Crystal	Symmetry	System	Functional	Remark	Result
an extra Ga atom in amorphous HfO2	-	charge 0, mean over cells' lowest sites	r2SCAN	this method missed its lab check; a learned potential made the glass; charge or spin leaves the guest in some cells	shortest interatomic distance from Ga 1.99 Å
SiC	F-43m, #216	Ga_Si at the C core of the 30° Shockley partial dislocation, Burgers vector 1/6⟨112⟩, line along ⟨110⟩, glide plane (111), core structure: glide set, with its core atoms paired along the line, one defect per 12.3 Å of line	r2SCAN	-	d<sub>min</sub>(Ga–X) in bulk, X = any neighboring atom, charge state -1 2.00 Å; net charge on the gallium atom from Löwdin population analysis, for the bulk defect with total charge -1 0.53 e